Crystal & Symmetry & Case & Theory & Remark & Result \\
\hline
beta-gallium sesquioxide & C2/m & oxygen divacancy (Vac_O–Vac_O), first O site 3-coordinate by Ga, mean 1.91 Å, second O site 3-coordinate by Ga, mean 1.87 Å, spin-only moments 0 μB (charge +2) and 1 μB (charge +1) & HISS & one charge is never the lowest (negative U); the host also self-traps holes; such barriers missed their lab check, and real ones can be far lower & classical capture barrier from the configuration-coordinate curves (hole capture at charge +1) 2.03 eV \\
indium gallium zinc oxide (InGaZnO4) & P2/m & gallium–oxygen divacancy (Vac_Ga–Vac_O), cation-ordered structure, O site coordinated by 2 Ga + 2 Zn, average distance 1.99 Å, total magnetic moment 1 μB for q = +2 and 2 μB for q = +1, metastable configuration for q = +2 & DD-r²SCAN & may be a broken-symmetry spin state; one charge is never the lowest (negative U); such barriers missed their lab check, and real ones can be far lower & classical capture barrier from the configuration-coordinate curves (electron capture at charge +2) 1.80 eV; Marcus capture barrier (electron capture at charge +2) 0.82 eV; classical capture barrier from the configuration-coordinate curves (hole capture at charge +1) 0.00 eV; Marcus capture barrier (hole capture at charge +1) 0.00 eV \\
α-quartz SiO2 & P3221 & Pb on Si's site, net spin 0 μB at charge 0 and 1 μB at charge -1 & hybrid DFT (HSE06) & such barriers missed their lab check, and real ones can be far lower & classical capture barrier from the configuration-coordinate curves (electron capture at charge 0) 1.31 eV; Marcus capture barrier (electron capture at charge 0) 0.48 eV; Marcus capture barrier (hole capture at charge -1) 1.90 eV \\
monoclinic HfO2 & P21/c & interstitial Au, net spin 0 μB at charge +3 and 1 μB at charge +2 & DD-r²SCAN & one charge is never the lowest (negative U); the host also self-traps holes; such barriers missed their lab check, and real ones can be far lower & classical capture barrier from the configuration-coordinate curves (hole capture at charge +2) 0.35 eV; Marcus capture barrier (hole capture at charge +2) 0.24 eV \\
sapphire (aluminum(III) oxide) & - & C in an interstitial position, total magnetic moment 1 μB for q = -1 and 0 μB for q = -2 & hybrid DFT (HSE06) & such barriers missed their lab check, and real ones can be far lower & classical capture barrier from the configuration-coordinate curves (electron capture at charge -1) 0.06 eV; Marcus capture barrier (electron capture at charge -1) 0.10 eV; Marcus capture barrier (hole capture at charge -2) 1.76 eV \\
diamond cubic elemental silicon & - & Al–Au complex (Al_Si–Au_Si), total magnetic moment 1 μB for q = +1 and 2 μB for q = 0 & hybrid DFT (HSE06) & the spin is unsure; from an extrapolated curve; such barriers missed their lab check, and real ones can be far lower & classical capture barrier from the configuration-coordinate curves (hole capture at charge 0) 0.05 eV \\
monoclinic zirconium(IV) oxide & P21/c & Si-for-Zr substitution, net spin moment: 1 μB for charge +1, 0 μB for charge 0, metastable defect configuration for charge 0 & DFT (r2SCAN) & it has rearranged away from the named sites; such barriers missed their lab check, and real ones can be far lower & classical capture barrier from the configuration-coordinate curves (electron capture at charge +1) 0.90 eV \\
beta-trisilicon tetranitride & - & As-for-N substitution, on N bonded to 3 Si at 1.74 Å on average, magnetization 0 μB per cell at charge 0 and 1 μB per cell at charge -1 & HISS & one charge is never the lowest (negative U); from an extrapolated curve; such barriers missed their lab check, and real ones can be far lower & classical capture barrier from the configuration-coordinate curves (electron capture at charge 0) 0.15 eV; Marcus capture barrier (electron capture at charge 0) 0.17 eV; Marcus capture barrier (hole capture at charge -1) 2.05 eV \\
wurtzite GaN & P63mc & Ir on Ga's site, net spin 2 μB at charge 0 and 3 μB at charge -1 & hybrid DFT (HSE06) & such barriers missed their lab check, and real ones can be far lower & classical capture barrier from the configuration-coordinate curves (electron capture at charge 0) 0.00 eV; Marcus capture barrier (electron capture at charge 0) 0.00 eV; Marcus capture barrier (hole capture at charge -1) 1.39 eV \\
4H-carborundum & P63mc & H in an interstitial position, total magnetic moment 0 μB for q = +1 and 1 μB for q = 0 & HISS & one charge is never the lowest (negative U); one vibration describes it poorly; such barriers missed their lab check, and real ones can be far lower & classical capture barrier from the configuration-coordinate curves (hole capture at charge 0) 0.02 eV \\
bixbyite diindium trioxide & Ia-3 & O vacancy defect, total magnetic moment 0 μB for q = +2 and 1 μB for q = +1 & HISS & the host also self-traps holes; such barriers missed their lab check, and real ones can be far lower & classical capture barrier from the configuration-coordinate curves (hole capture at charge +1) 1.57 eV \\
diamond-cubic germanium & Fd-3m & substitutional Cu, total magnetic moment 1 μB for q = 0 and 2 μB for q = -1 & hybrid DFT (HSE06) & the spin is unsure; from an extrapolated curve; such barriers missed their lab check, and real ones can be far lower & classical capture barrier from the configuration-coordinate curves (electron capture at charge 0) 2.39 eV; classical capture barrier from the configuration-coordinate curves (hole capture at charge -1) 0.12 eV \\